NiSbO4 (I4_1md, tetragonal); r2SCAN; bulk modulus B0: 200 GPa